Calculated properties

With DFT-HSE06, we obtain for Pd on Hf's site in monoclinic HfO2 [P21/c] (charge +1, spin 1/2, about C1 symmetry, nucleus: Hf with 7 O at 2.03 to 2.33 Å, 2.33 Å from the atom with the most spin) (remark: hardly checked against measurements for such a metal; the isotropic part lacks core polarization) an isotropic hyperfine coupling constant of ¹⁷⁷Hf of -12.5 MHz and a ¹⁷⁷Hf dipolar HFC A_dip (A∥ = A_iso + 2A_dip) of -0.60 MHz. Calculations on the reaction hfac* + O* → CF3C(O)CC(CF3)O* + OH* on Ir(100) (hfac: hexafluoroacetylacetonate) with harmonic transition-state theory on RPBE//rev-vdW-DF2 (remark: the barrier may be too low, as DFT didn't follow the whole path) yield a log10 of the forward reaction rate per site in s⁻¹ at unit coverages and 200 °C of 3.3, a log10 of the forward reaction rate per site in s⁻¹ at unit coverages and 300 °C of 5.0, a log10 of the forward reaction rate per site in s⁻¹ at unit coverages and 400 °C of 6.1 and a log10 of the reverse rate coefficient in s⁻¹ per surface site at 300 °C, for unit coverages of the reacting species of 3.6. Calculations on the (S_O + H_i) complex in α-quartz silica (charge 0, spin 1/2, about C1 symmetry, nucleus: S with 2 Si at 2.08 to 2.09 Å and 1 H at 2.21 Å, part of the defect, 2.21 Å from the atom with the most spin) with r2SCAN on HSE06 geometries (remark: this charge is never the stable one; the isotropic part lacks core polarization) yield an isotropic component of the sulfur-33 hyperfine interaction of 32.1 MHz and a ³³S axial hyperfine coupling constant b (where A∥ = a + 2b) of 16.9 MHz. Calculations on Cr_In in indium phosphide (spin-polarized, total moment 2 μB at charge state +1 and 3 μB at charge state 0) with HISS + one-dimensional multiphonon theory with HSE06 coupling (remark: may be a broken-symmetry spin state; such values missed their lab check badly, and real capture can be far faster) yield a hole capture cross-section σp at 300 K via direct multiphonon emission, defect charge q = 0 before capture of 1.4e-14 cm². Calculations on Mn on Al's site in alpha-Al2O3 [R-3c] (charge -1, spin 5/2, about C3 symmetry, nucleus: Al with 6 O at 1.80 to 2.00 Å, 3.16 Å from the atom with the most spin, mean of 3 alike) with DFT-HSE06 (remark: the isotropic part lacks core polarization) yield a principal ²⁷Al hyperfine coupling of smallest magnitude of 0.55 MHz, an aluminum-27 A-tensor principal value ranked second by magnitude of 0.71 MHz and a principal ²⁷Al hyperfine coupling of largest magnitude of 2.52 MHz. Calculations on a single Au atom adsorbed at the B step edge (triangular microfacet) of Rh(111) with transition-state theory on PBEsol (remark: the same calculation in r2SCAN+rVV10 missed its lab check on barriers; only a scale, as the barrier is under 3 kT) yield an adatom jump rate per path on the terrace at 400 °C of 9.6e+10 s⁻¹. Calculations on CH3CHCHN(CH3)CH3 adsorbed on Al/Cu-terminated θ-CuAl2(101) with RPBE//rev-vdW-DF2 (remark: the same calculation in rev-vdW-DF2 missed its lab check) yield a surface binding energy of the adsorbate, Eb (negative if bound) of 0.08 eV and a formation energy E_f with respect to gaseous CH4, NH3 and H2 of 5.86 eV. With r2SCAN on HSE06 geometries, we obtain for the (Ca_Ga + Vac_O) complex in monoclinic gallium oxide (charge +2, spin 1/2, on the Ga site with 4 O at a mean 1.84 Å and the O site with 3 Ga at a mean 1.91 Å, about C1 symmetry, nucleus: Ca with 5 O at 2.10 to 2.71 Å, part of the defect, 2.34 Å from the atom with the most spin) a calcium-43 NQCC of 3.59 MHz and a spin-up minus spin-down electron count in the atom's Voronoi cell of -0.004 electrons. Calculations on a Zn atom (neighbours O at 1.94, 2.01 and 2.03 Å; H at 1.55 Å; nearest metal In at 2.91 Å; 1.55 Å from the defect) at interstitial H (charge -1; as H on metal; nearest metals Zn at 1.5 Å, Zn at 1.8 Å, Zn at 1.9 Å, Zn at 2.9 Å and Zn at 3.4 Å) in amorphous multicomponent oxide with In, Ga and Zn cations in a mole ratio of 2:1:3 with DFT-r2SCAN (remark: such values missed their lab check; a learned potential made the glass; usually not the lowest form at this charge; includes a lasting rearrangement of the glass) yield a ⁶⁷Zn quadrupolar coupling constant C_Q of 20.7 MHz and an asymmetry ηQ of the quadrupole coupling tensor of 0.75. Calculations on an ordered monolayer of the alkene C13H27N (Si-H* + R-CH=CH2 → Si-CH2CH2R*, R = 11-aminoundecyl) on H/Si(111) (1 ML, on-top sites) with BEEF-vdW on rev-vdW-DF2 geometries (remark: not checked against measurements; a small difference, which magnifies errors) yield a ΔE per added molecule (3.13 → 3.91 molecules/nm², ΔE < 0 favorable) of -1.4 eV and a ΔE per added molecule (3.91 → 5.21 molecules/nm², ΔE < 0 favorable) of 2.4 eV. With rev-vdW-DF2, we obtain for an ordered monolayer of the carboxylic acid C9H18O2 (R-COOH → RCOO* + H*, R = octyl, H* on a surface anion) on clean AlN(10-10) surface (3.24 molecules per square nanometre, with 1 in the computational cell) (remark: this kind of calculation missed its lab check; such tilts were far too large) an inclination of the molecular tails to the surface normal of 53 degrees. Calculations on a Ga atom (neighbours O at 1.86, 1.88, 1.88 and 1.94 Å; nearest metal Ga at 3.04 Å; 3.99 Å from the defect) at an O vacancy with one H 3.6 Å away (charge 0; as H on metal; the missing O was bonded to 1 Ga and 3 Zn; the metals nearest to the vacant site are Zn at 1.4 Å, Ga at 1.8 Å, Ga at 3.2 Å, Zn at 3.4 Å and Ga at 3.6 Å) in amorphous multicomponent oxide with In, Ga and Zn cations in a mole ratio of 1:3:2 with HSE06 on r2SCAN geometries (remark: not checked against measurements; a learned potential made the glass; this method's Ga and In couplings were 30 to 70% too small in two measured radicals; the isotropic part lacks core polarization; this form is never the stable one in HSE06) yield an isotropic component of the ⁶⁹Ga hyperfine coupling tensor of 45.3 MHz, a smallest-magnitude principal value of the ⁶⁹Ga hyperfine tensor of 43.4 MHz, a ⁶⁹Ga hyperfine tensor eigenvalue of second-largest magnitude of 43.9 MHz and a largest-magnitude principal component of the gallium-69 hyperfine interaction of 48.5 MHz. Calculations on an In atom (bonded to 6 O; 3.62 Å from the defect) at an O vacancy (charge 0; the missing O was bonded to 3 In and 1 Ga; nearest metals In at 1.5 Å, Ga at 1.8 Å, In at 2.3 Å, In at 2.4 Å and Zn at 3.0 Å) in amorphous multicomponent oxide with In, Ga and Zn cations in a mole ratio of 3:1:2 with DFT-r2SCAN (remark: not checked against measurements; a learned potential made the glass; it may ionize in a larger cell; with the core hole its sign may differ) yield an initial-state contribution to the In 1s binding energy shift from the average over In atoms in the defect-free film of 0.16 eV and an initial-state In 1s core-level shift (CLS) from the same atom's binding energy in the pristine structure of 0.09 eV. With r2SCAN + harmonic transition-state theory, we obtain for an O vacancy near the interface of HfO2/SiO2 on Si0.75Ge0.25(001) strained to Si (0.7 Å into the amorphous SiO2 from interface 1, the upper (001) face of Si0.75Ge0.25 against SiO2, total charge 0, reaction: Si-Si + HF → Si-F + H-Si) (remark: one path at one site in one model; the products have a lower arrangement; only H's modes are counted; no tunnelling; not checked against measurements) a reverse-rate isotope ratio, H over D, at T = 125 °C of 2.6 and a reverse-rate isotope ratio, H over D, at T = 400 °C of 1.9. With RPBE//rev-vdW-DF2, we obtain for O3 on CH2CHCH2-precovered Ru(0001) (2.9 CH2CHCH2/nm²) (slab cell with a surface area of 1.02 nm²) (remark: the same calculation in rev-vdW-DF2 missed its lab check on clean surfaces; a stray imaginary mode, so a lower structure may lie near; an adsorbed state may be short-lived; it may split as it lands) a surface binding energy of the adsorbate, Eb (negative if bound) of -2.43 eV. Calculations on Pt on Al's site in luzonite Ga3AlAs4 [P-43m] (an ordered alloy, with the pure elements as reservoirs) with DFT-HSE06 (remark: a hybrid suits this metal reservoir poorly; not checked against measurements) yield an E_form at the VBM (q = +1) of 1.88 eV and an E_form at the VBM (q = -2) of 4.41 eV. Calculations on gaseous AlH3(thf) (thf: tetrahydrofuran) with PBE0-D3(BJ) yield a shortest center-to-ligand Al-H distance of 1.598 Å and a longest center-to-ligand Al-H distance of 1.608 Å. Calculations on the band of the Hf-Cl stretch of Cl bonded to Hf (one mode per cell) at the reacting site after the step O-HfCl3* + H2O → O-HfCl2(OH)* + HCl (earlier: HfCl4 binds at O-H and loses Cl as HCl) on hydroxylated m-ZrO2(-111) surface at a bridging OH coverage of 4.5 nm⁻² (1.3 nm² per periodic cell) with rev-vdW-DF2 (remark: not checked against measurements; the product may have lower forms; less sure, as it couples to atoms that were held) yield a surface-normal component of the infrared intensity per cell of 13 km/mol. With r2SCAN on r2SCAN+rVV10 geometries, we obtain for a surface Ga atom (bonded to 3 O, and to N of the adsorbate; 1.1 Å below the adsorbate-free surface's top heavy atom) beside reacted SiH2(NEt2)2 (turned into C8H23N2Si (with H from the slab, on Ga and O)) on amorphous InGaZnO4 bearing 6.9 OH groups per square nanometer (adsorbed at a surface density of 0.43 × 10¹⁴ per cm²) (remark: one small patch, and a learned potential made the glass; the surface is metastable, as it has a lower form; other products may be lower) a net Bader charge of the gallium atom in the ground state of 1.85 e and a Bader charge on Ga in the core-hole state, including the charge of the hole of 2.22 e. With DFT-r2SCAN, we obtain for the (Al_Ti + Y_Ti) complex in anatase titanium dioxide [I4_1/amd] (charge -2, atom: O with 1 Ti at 1.82 Å, 1 Al at 1.85 Å and 1 Y at 2.10 Å, 1.9 Å from the defect) a net Bader charge on O in the ground state of -1.31 e and a Δq_Bader(O) relative to the pristine bulk of -0.15 e. With binary-encounter-Bethe (BEB) theory on G0W0 levels//ωB97X-D3(BJ), we obtain for gaseous ZnMe(NEtMe) (name: (ethylmethylamido)(methyl)zinc) (remark: not checked against measurements) an electron-impact ionization rate constant (Maxwellian EEDF, Te = 2 eV) of 6.4e-16 m³/s, an electron-impact ionization rate constant (Maxwellian EEDF, Te = 3 eV) of 4.2e-15 m³/s, an electron-impact ionization rate constant (Maxwellian EEDF, Te = 5 eV) of 2.4e-14 m³/s and an electron-impact ionization rate constant (Maxwellian EEDF, Te = 10 eV) of 1.2e-13 m³/s. Calculations on a Zn atom (with a share of the trapped electrons; neighbours O at 1.92, 1.92 and 2.33 Å; nearest metal Zn at 2.45 Å; 4.58 Å from the defect) at interstitial H (charge -1; as a hydroxyl; nearest metals Zn at 2.4 Å, Ga at 2.4 Å, Zn at 2.5 Å, Zn at 2.6 Å and Ga at 2.6 Å) in amorphous multicomponent oxide with In, Ga and Zn cations in a mole ratio of 1:3:6 with r2SCAN ΔSCF (remark: not checked against measurements; a learned potential made the glass; metals trap two of the electrons, and in HSE06 such forms are almost never as stable as charge +1; includes a lasting rearrangement of the glass; without the cell's charged background, about 0.2 eV higher per unit of positive charge) yield a Zn 2p chemical shift in binding energy, referenced to the average of all Zn sites in the defect-free film of -0.05 eV.